r²SCAN predicts that an O atom (bonded to 2 Ga and 2 Zn; 3.97 Å from the defect) at interstitial H (charge -1; as a hydroxyl; nearest metals Zn at 2.5 Å, Ga at 2.6 Å, Ga at 2.6 Å, Zn at 2.7 Å and In at 3.0 Å) in amorphous-phase InGaZnO4 (remark: not checked against measurements; a learned potential made the glass; it may ionize in a larger cell; metals trap two of the electrons, and in HSE06 such forms are almost never as stable as charge +1; includes a lasting rearrangement of the glass; without the cell's charged background, about 0.2 eV higher per unit of positive charge; with the core hole its sign may differ) has an initial-state O 1s binding energy relative to the average for oxygen in the defect-free film of 0.37 eV and a ΔEB(O 1s, initial state) with respect to the same site in the defect-free cell of 0.20 eV.

r²SCAN predicts that an O atom (bonded to 3 In; 3.01 Å from the defect) at an O vacancy holding one H (charge -1; as H on metal; the missing O was bonded to 3 In and 1 Ga; nearest metals In at 1.7 Å, Ga at 2.2 Å, In at 2.2 Å, Ga at 2.5 Å and Ga at 3.5 Å) in amorphous indium gallium oxide with an atomic In:Ga ratio of 2:1 (remark: not checked against measurements; a learned potential made the glass; metals trap two of the electrons, and in HSE06 such forms are almost never as stable as charge +1; without the cell's charged background, about 0.2 eV higher per unit of positive charge; with the core hole its sign may differ) has an initial-state O 1s binding energy relative to the average for oxygen in the defect-free film of -0.49 eV and a ΔEB(O 1s, initial state) with respect to the same site in the defect-free cell of 0.11 eV.

r²SCAN gives an O atom (bonded to 3 Ga; 2.59 Å from the defect) at interstitial H (charge -1; as H on metal; nearest metals Ga at 1.6 Å, Ga at 2.5 Å, Ga at 2.6 Å, Ga at 2.8 Å and Ga at 3.7 Å) in amorphous Ga2O3 (remark: not checked against measurements; a learned potential made the glass; usually not the lowest form at this charge; includes a lasting rearrangement of the glass; without the cell's charged background, about 0.2 eV higher per unit of positive charge; with the core hole its sign may differ) an initial-state O 1s binding energy relative to the average for oxygen in the defect-free film of -0.19 eV and a ΔEB(O 1s, initial state) with respect to the same site in the defect-free cell of -0.43 eV.

r²SCAN gives an O atom (bonded to 2 Ga and 1 Zn; 3.08 Å from the defect) at an O vacancy holding two H (charge +2; as one H on metal and a hydroxyl; the missing O was bonded to 1 Ga and 3 Zn; nearest metals Ga at 1.8 Å, Zn at 2.1 Å, Zn at 2.3 Å, Zn at 2.8 Å and Zn at 3.3 Å) in amorphous indium gallium zinc oxide with an atomic ratio of In:Ga:Zn = 1:3:6 (remark: not checked against measurements; a learned potential made the glass; the structure isn't a minimum in HSE06; without the cell's charged background, about 0.2 eV higher per unit of positive charge; with the core hole its sign may differ) an initial-state O 1s binding energy relative to the average for oxygen in the defect-free film of 0.21 eV and a ΔEB(O 1s, initial state) with respect to the same site in the defect-free cell of 0.20 eV.

r²SCAN gives interstitial H (charge -1; with two electrons trapped on metals) in amorphous indium gallium zinc oxide with an atomic ratio of In:Ga:Zn = 1:2:1 (remark: not checked against measurements; a learned potential made the glass; without the cell's charged background, about 0.2 eV higher per unit of positive charge; with the core hole its sign may differ; some sites may ionize in a larger cell; most sites include a lasting rearrangement of the glass; most sites are probably less stable than at charge +1) a defect-induced change in the average initial-state 1s binding energy of the same non-hydroxyl oxygen atoms within 4 Å of the defect (mean across 16 sites) of -0.02 eV, an initial-state ΔEB(O 1s) (mean for non-hydroxyl O within 4 Å of the defect, referenced to the same atoms in the defect-free cell, lowest of 16 sites) of -0.12 eV and a maximum over 16 defect sites of the mean initial-state O 1s core-level binding-energy shift of non-hydroxyl O atoms within 4 Å of the defect, relative to the same atoms without the defect of 0.24 eV.

r²SCAN predicts that an O atom (neighbours Zn at 1.93 Å (which has 4 O), Zn at 1.94 Å (4 O), Zn at 1.97 Å (4 O), Zn at 1.97 Å (4 O); 2.82 Å from the defect) at an O vacancy (charge 0; the missing O was bonded to 1 In and 3 Zn; nearest metals Zn at 1.7 Å, In at 1.9 Å, Zn at 2.1 Å, Zn at 2.4 Å and Zn at 3.2 Å) in amorphous In-Zn oxide (In:Zn = 1:3) (remark: not checked against measurements; a learned potential made the glass; it may ionize in a larger cell; with the core hole its sign may differ) has an initial-state O 1s binding energy relative to the average for oxygen in the defect-free film of 0.09 eV and a ΔEB(O 1s, initial state) with respect to the same site in the defect-free cell of 0.37 eV.

r²SCAN gives an O atom (bonded to 2 In, 1 Ga and 1 Zn; 3.99 Å from the defect) at interstitial H (charge +1; as a hydroxyl; nearest metals Zn at 2.5 Å, Zn at 2.6 Å, Zn at 2.6 Å, Zn at 2.9 Å and Zn at 3.0 Å) in amorphous indium gallium zinc oxide with an atomic ratio of In:Ga:Zn = 1:1:2 (remark: not checked against measurements; a learned potential made the glass; includes a lasting rearrangement of the glass; without the cell's charged background, about 0.2 eV higher per unit of positive charge; with the core hole its sign may differ) an initial-state O 1s binding energy relative to the average for oxygen in the defect-free film of -0.03 eV and a ΔEB(O 1s, initial state) with respect to the same site in the defect-free cell of 0.09 eV.

r²SCAN predicts that an O atom (bonded to 4 Zn; 3.58 Å from the defect) at interstitial H (charge -1; as a hydroxyl; nearest metals Zn at 2.5 Å, In at 2.5 Å, Zn at 2.6 Å, Zn at 2.6 Å and In at 2.7 Å) in amorphous indium gallium zinc oxide with an atomic ratio of In:Ga:Zn = 1:1:4 (remark: not checked against measurements; a learned potential made the glass; it may ionize in a larger cell; metals trap two of the electrons, and in HSE06 such forms are almost never as stable as charge +1; includes a lasting rearrangement of the glass; without the cell's charged background, about 0.2 eV higher per unit of positive charge; with the core hole its sign may differ) has an initial-state O 1s binding energy relative to the average for oxygen in the defect-free film of -0.23 eV and a ΔEB(O 1s, initial state) with respect to the same site in the defect-free cell of 0.01 eV.

r²SCAN gives an O atom (bonded to 1 Ga and 3 Zn; 3.22 Å from the defect) at interstitial H (charge +1; as a hydroxyl; nearest metals Ga at 2.4 Å, Zn at 2.5 Å, Zn at 2.6 Å, Ga at 2.8 Å and Zn at 3.1 Å) in amorphous gallium zinc oxide with an atomic Ga:Zn ratio of 1:2 (remark: not checked against measurements; a learned potential made the glass; without the cell's charged background, about 0.2 eV higher per unit of positive charge; with the core hole its sign may differ) an initial-state O 1s binding energy relative to the average for oxygen in the defect-free film of 0.38 eV and a ΔEB(O 1s, initial state) with respect to the same site in the defect-free cell of 0.37 eV.